Task: estimate the DFT (PBEsol) result for the (100) surface plane of SrFeB [No. 129] (film thickness 3.7 Å) (remark: doubtful).
Answer: maximum spin magnetic moment on a single atom 0.170 μB

Q: What does r2SCAN meta-GGA give for the (001) surface of Mg8Ga [I4/mmm] (8.8 Å film)?
A: The E$_{vac}$ − E$_{F}$ is 3.65 eV.

Task: estimate the r2SCAN meta-GGA result for Ru2IrRhCo3 [Pm] (remark: doubtful: it includes the strain energy of another functional's geometry).
Answer: Ru$_{2}$Rh$_{2}$Co$_{3}$–Ru$_{2}$Ir$_{2}$Co$_{3}$ mixing energy (R3m endmembers as reference) -2.570 meV/atom

Q: What does SCAN+rVV10 give for ZrSe$_{2}$Br$_{2}$ [No. 2] (remark: doubtful: it includes the strain energy of another functional's geometry)?
A: The formation energy from the elements is -1.39 eV atom⁻¹.

Task: estimate the HSE06 hybrid DFT result for a neutral oxygen vacancy defect ($\mathrm{Va_{O}}$) (next to 1 Hf and 2 V) in V$_{4}$HfTiO$_{10}$ [No. 38] (cell size N$_{atoms}$ = 48).
Answer: computed largest energy gap near the Fermi level 1.271 eV, computed energy of the lowest unoccupied state relative to the highest occupied state 1.271 eV and maximum spin magnetic moment on a single atom 1.647 μB

Task: estimate the HSE12 result for V$_{2}$CdBr$_{6}$ [No. 12] (remark: not the ground state).
Answer: maximum spin magnetic moment on a single atom 2.741 μB

Q: What does r2SCAN meta-GGA give for hafnium at the yttrium position (HfY) in fergusonite YNbO$_{4}$ (substitution level 1/8) (remark: doubtful: two programs disagree under PBEsol)?
A: The energy of substitution is 2.15 eV.

Q: What does optB88-vdW give for the (11$\bar{2}$0) surface plane of MgZn$_{2}$O$_{3}$ [No. 164] (film thickness 4.5 Å) (remark: doubtful)?
A: The E$_{vac}$ − E$_{F}$ is 4.57 eV.

Q: What does HSE06 hybrid DFT give for a neutral platinum vacancy defect (VPt) (site 1 of 4) in Ti$_{2}$Pt$_{9}$Ge [No. 123] (24-atom cell, μ$_{i}$ = μ$_{i}$(pure element)) (remark: doubtful: it includes the strain energy of another functional's geometry)?
A: The defect formation energy is 1.12 eV.

Q: What does HSEsol give for a film, in (110) orientation, of Fe$_{4}$Ge (approximately 9 Å thick, with Os on the outermost Fe sites) (remark: doubtful)?
A: The E$_{vac}$ − E$_{F}$ is 4.94 eV.

Task: estimate the DFT (PBEsol) result for Hf$_{4}$Zn$_{5}$GaAl$_{6}$ [No. 69] (pair in the middle configuration) (remark: doubtful).
Answer: pair binding energy (negative = bound) 0.003 eV

Q: What does HSE06 hybrid DFT give for a film, in (010) orientation, of TaPt$_{2}$Si$_{3}$ (thickness ≈ 9 Å, indices referred to the ordered cell)?
A: The E$_{vac}$ − E$_{F}$ is 4.12 eV.

Q: What does HSE06 hybrid DFT give for a neutral gallium vacancy defect (VGa) (site 3 of 4) in In$_{3}$Ga$_{4}$AsSb$_{6}$ [No. 8] (42-atom cell, μ$_{i}$ = μ$_{i}$(pure element)) (remark: doubtful: it includes the strain energy of another functional's geometry)?
A: The defect formation energy is 3.02 eV.

Task: estimate the r2SCAN meta-GGA result for a neutral gallium vacancy defect (VGa) in Hf$_{6}$PdGa$_{2}$ [No. 189] (cell size N$_{atoms}$ = 27).
Answer: electronic density of states near the Fermi level (within about 0.4 eV) 0.859 states/eV per atom

Task: estimate the HSE06 hybrid DFT result for the (110) surface plane of LaZn$_{4}$ [No. 63] (film thickness 21.3 Å).
Answer: E$_{vac}$ − E$_{F}$ 3.53 eV

Task: estimate the r2SCAN meta-GGA result for SrGa$_{4}$O$_{7}$ [No. 15].
Answer: formation energy from the elements -2.30 eV atom⁻¹

Task: estimate the HSE06 hybrid DFT result for BaYBSe$_{4}$ [No. 11].
Answer: computed largest energy gap near the Fermi level 2.121 eV and computed energy of the lowest unoccupied state relative to the highest occupied state 2.121 eV

Q: What does r2SCAN meta-GGA give for a neutral C interstitial in MoRh7 [Fm-3m] (32-atom cell)?
A: The largest host-atom relaxation distance is 0.132 angstrom.

Q: What does vdW-DF-cx give for beta-Ti$_{3}$Au?
A: The electronic density of states near the Fermi level (within about 0.4 eV) is 1.122 states/eV per atom.

Q: What does r²SCAN+D3(BJ) give for the (110) surface plane of Mg$_{2}$IrZn$_{2}$ [No. 15] (film thickness 8.5 Å)?
A: The computed bandgap is 0.00 eV.

Q: What does MS1 give for Mg2MnIr5B2 [P4/mbm] (remark: not the ground state)?
A: The electronic density of states near the Fermi level (within about 0.4 eV) is 0.355 states/eV per atom, the spin polarization near the Fermi level is 30.21 % and the maximum spin magnetic moment on a single atom is 3.074 μB.

Q: What does r2SCAN meta-GGA give for a neutral gold vacancy defect (VAu) in Pd$_{2}$Au$_{3}$AgIn$_{3}$ [No. 189] (27-atom cell, μ$_{i}$ = μ$_{i}$(pure element))?
A: The defect formation energy is 0.27 eV.

Task: estimate the DFT (PBEsol) result for tellurium at the chlorine position (TeCl) in La$_{2}$CN$_{3}$Cl [No. 65] (substitution level 1/4) (remark: doubtful).
Answer: net spin magnetic moment per cell 0.337 μB and maximum spin magnetic moment on a single atom 0.136 μB

Task: estimate the HSE06 hybrid DFT result for gold at the tantalum position (AuTa) in anti-CdI2-type Ta$_{2}$C (substitution level 1/18).
Answer: energy of substitution 3.85 eV